At the r2SCAN+rVV10//rev-vdW-DF2 level, CH₃CHCH₃* → CH₃CCH₃* + H* on Al/Cu-terminated θ-CuAl₂(101) (remark: the same calculation in rev-vdW-DF2 missed its lab check) shows an activation energy from the adsorbed reactant of 1.21 eV.